Calculated properties

| Formula | Case | Theory | Remark | Minimum pseudocubic lattice parameter [Å] | Intermediate-length cell edge in the pseudocubic setting [Å] | Long-axis lattice parameter of the pseudocubic cell [Å] |
|---|---|---|---|---|---|---|
| non-polar orthorhombic (Pbcn) HfO2 with Er on 6.25% of the cation sites and compensating vacancies on 1.56% of the O sites | clamped to the polar phase's (001) plane at -2% biaxial strain, in its own lowest orientation, one quasi-random Hf30Er2O63 cell | DFT (PBEsol) | not checked against measurements | 4.931 | 5.135 | 5.700 |